{"formula": "Si (silicon)", "sg": "Fd-3m, cubic", "case": "ordered Al-for-Si substitution (1 per 16 Si sites), charge-neutral Si15Al cell with F-43m symmetry, sheared on the (111) plane in the [11-2] direction, remaining stresses relaxed to zero", "xc": "DFT (r2SCAN)", "interatomic distance of the most elongated Si-Al neighbor pair at 17.5% applied shear strain [Å]": 2.455, "interatomic distance of the most elongated Si-Al neighbor pair at 21% applied shear strain [Å]": 2.468, "interatomic distance of the most elongated Si-Al neighbor pair at 24.5% applied shear strain [Å]": 2.484, "interatomic distance of the most elongated Si-Al neighbor pair at 28% applied shear strain [Å]": 2.495, "interatomic distance of the most elongated Si-Al neighbor pair at 31.5% applied shear strain [Å]": 2.507, "interatomic distance of the most elongated Si-Al neighbor pair at 35% applied shear strain [Å]": 2.516}